MACE-MPA-0 (machine-learned potential) predicts that Li2NbO6Ta [R-3] has a lowest optical phonon at the zone centre (negative if imaginary) of -115.8 cm⁻¹.
optB88-vdW gives Ge2Ni2Pd4Sn [Pm] a volume of 15.3 Å³ per atom.
PET-OMat-S+D3(BJ) (machine-learned potential) gives a neutral sulfur-site vacancy (VS) (site 3 of 5) in MoS5Se3W3 [Cm] (24-atom simulation cell, with respect to the elemental phases) a defect formation energy of 3.65 eV.
r2SCAN+rVV10 predicts that a sheet of MnPS3 [C2/m] (layer count 1) (remark: not the ground state) has a mean distance to the nearest neighbour of 2.143 Å, a height between the outermost atoms of 3.240 Å and a lattice constant a of 6.047 Å.
PW91 gives Sb substituting for Si (6-fold site) in IrPtSi2 [P21/m] (1 in 16) (remark: doubtful: it includes the strain energy of another functional's geometry) a substitution energy of 1.87 eV.
PBE0 predicts that the (11-20) surface of ScCdInO4 [R3m] (5.1 Å film) has an electron affinity of 2.93 eV.
LDA gives Al5N6Sc [P31m] an energy of formation of -1.80 eV per atom.
r2SCAN gives the (11-20) surface of WCo [P-6m2] (8.1 Å film) (remark: doubtful: it includes the strain energy of another functional's geometry) a surface energy of 2.66 J/m².
PBE gives HfO4W [P-1] a density of states within about 0.4 eV of the Fermi level of 0.472 states/eV per atom.
PBE predicts that a neutral H vacancy in H4FeO2Cl2 [C2/m] (36-atom cell) (remark: doubtful) has a largest spin moment on one atom of 3.282 μB.
LDA predicts that 3C-CSi(110) (hydrogen-terminated film, 6.2 Å thick) has an ionization potential of 5.33 eV.
LDA gives PdPtSi2(010) [Pmc2_1] (12.2 Å thick film) (remark: doubtful: it includes the strain energy of another functional's geometry) a surface energy of 2.37 J/m².
vdW-DF-cx gives Cu2Ni(010) [Immm] (7.0 Å thick film) a density of states within about 0.2 eV of the Fermi level of 0.837 states/eV per atom.
PBEsol predicts that BaHfO6PbZr [Pmmm] has a calculated band gap of 3.40 eV.
PET-OMAD-S (machine-learned potential) gives the (11-20) surface of Ga3AlAs4 [R3m] (8.0 Å film) a surface energy of 0.67 J/m².
LDA gives Mg2N4SiSn [I-4] a calculated band gap of 2.29 eV.